yttrium and vanadium co-doped tetragonal-phase Hf0.5Zr0.5O2 (P42/nmc), at 9.38% and 9.38% of cation sites, respectively, fully relaxed Hf13Zr13Y3V3O64 supercell, one special quasi-random structure by r²SCAN (remark: not checked against measurements) → smallest of the three pseudocubic lattice parameters 5.089 Å, length of the middle pseudocubic axis 5.115 Å, largest of the three pseudocubic cell lengths 5.217 Å
antipolar orthorhombic (Pbca) Hf0.5Zr0.5O2 doped with 12.5 cat.% Gd, charge-compensated by oxygen vacancies on 3.12% of the O sites, epitaxial constraint: polar phase (001), biaxial strain -2%, orientation of lowest energy for this phase, 1 SQS, Hf14Zr14Gd4O62 by LDA (remark: not checked against measurements) → smallest of the three pseudocubic lattice parameters 4.943 Å, length of the middle pseudocubic axis 5.102 Å, largest of the three pseudocubic cell lengths 5.248 Å
sinoite (disilicon dinitride oxide), Mn_Si, q = -2, S = 5/2, approximately C1 symmetry by r2SCAN on HSE06 geometries → sum of Mn atomic spin populations 4.46 electrons, sum of N atomic spin populations 0.30 electrons, sum of O atomic spin populations 0.13 electrons, sum of Si atomic spin populations 0.11 electrons
the reaction Al(CH3)3* + MoCl5* → Al(CH3)3Cl* + MoCl4* on Mo(111) by harmonic transition-state theory on optB88-vdW//rev-vdW-DF2 (remark: the same calculation in rev-vdW-DF2 missed its lab check on barriers; only an estimate, as no saddle converged; further bonds break past the saddle) → log10 k_fwd (s⁻¹ per site, unit coverages) at 200 °C 6.8, log10 k_fwd (s⁻¹ per site, unit coverages) at 300 °C 8.2, log10 k_fwd (s⁻¹ per site, unit coverages) at 400 °C 9.2, log10(k_rev/s⁻¹) at 300 °C, per site at unit coverages 13.1
amorphous SiO2 with 4.1 F per nm², etch step (*O)SiF3 + FNO(g) → *ONO + SiF4(g) (FNO breaking the last Si-O back bond; once the site has reacted with 2 HF), at the Si that starts bonded to F at 1.56, F at 1.57, F at 1.57 and O at 1.60 Å, whose 1.60 Å bond breaks, 1.45 nm² cell by r2SCAN+rVV10 (remark: one patch of a glass that a learned potential made; one site of one small amorphous model; the surface is metastable, as it has a lower form) → ZPE correction to the activation energy from the adsorbed state 0.02 eV, ZPE correction to E_TS (referenced to the separated reactants) 0.05 eV, ZPE correction to the reactant adsorption energy 0.03 eV, zero-point vibrational energy (ZPVE) correction to the reaction energy, with reactants and products at infinite separation 0.01 eV
protonolysis reaction InF3(g) + H2O2(g) → In(OOH)F2(g) + HF(g) by ωB97X-D3(BJ) → d(In–O) of the new bond in the first product 2.01 Å, Mayer bond order (MBO) of the newly formed In–O bond in the first product 1.04, Hirshfeld atomic charge of indium in product 1 0.90 e, new H–F bond length in the second product 0.93 Å, H-F Mayer BO (bond formed, product 2) 0.97
monoclinic zirconium dioxide, N_O–Al_Zr center, charge +1, spin 1/2, on the O site with 3 Zr at a mean 2.09 Å, about C1 symmetry, nucleus: Zr with 7 O at 2.01 to 2.37 Å, 2.97 Å from the atom with the most spin by PBEsol on HSE06 geometries (remark: this charge is never the stable one; the isotropic part is numerically unsure by about 3 MHz; the isotropic part lacks core polarization) → ⁹¹Zr isotropic hyperfine coupling constant -6.48 MHz
hydroxylated β-Ga2O3(010), with 5.8 terminal OH and 5.8 bridging OH per nm², C atom (in C4H10Ga; bonded to 3 H and C; C-C 1.53 Å) of the adsorbed product of the step O-H* + GaEt3 → O-GaEt2* + C2H6, coverage 0.73 per nm² by PBEsol ΔSCF on r2SCAN+rVV10 geometries (remark: its lab check passed, but had no case like this; the product may have lower forms) → C 1s core ionization energy (relative to the vacuum level of the surface with no adsorbate, calibrated using one experimental peak) 289.82 eV
amorphous In-Ga-O with In:Ga = 2:1, O atom (bonded to 3 In at 2.06 to 2.08 Å), defect-free, melt-quenched sample 7 by HSE06 on r2SCAN geometries (remark: such values missed their lab check; a learned potential made the glass) → nuclear quadrupole coupling constant C_Q of ¹⁷O 6.01 MHz
H/Si(111) (1 ML, on-top sites), ordered monolayer of the alkene C9H10 (Si-H* + R-CH=CH2 → Si-CH2CH2R*, R = benzyl), 5.21 molecules/nm², 2 per cell by BEEF-vdW on rev-vdW-DF2 geometries (remark: not checked against measurements) → reaction energy per molecule relative to the uncoated surface and gas-phase molecules (negative = favorable) -0.84 eV
HCOO adsorbed on the (111) surface of rhodium precovered with 1.3 hfac per nm², 1.57 nm² cell, hfac: hexafluoroacetylacetonate by rev-vdW-DF2 → d(O_ads–Rh_surf), shortest 2.07 Å, oxygen–carbon bond length in the adsorbate 1.27 Å, carbon–hydrogen bond length in the adsorbate 1.10 Å
bismuth (R-3m), (10-11) cleavage, A7 structure, cleaved between atomic layers separated by 2.01 Å by r²SCAN → energy per unit area to pull the two half-crystals rigidly apart by 0.15 Å 0.021 J/m^2, energy per unit area to pull the two half-crystals rigidly apart by 0.3 Å 0.077 J/m^2, energy per unit area to pull the two half-crystals rigidly apart by 0.45 Å 0.156 J/m^2, energy per unit area to pull the two half-crystals rigidly apart by 0.6 Å 0.251 J/m^2, energy per unit area to pull the two half-crystals rigidly apart by 0.8 Å 0.385 J/m^2, energy per unit area to pull the two half-crystals rigidly apart by 1.05 Å 0.551 J/m^2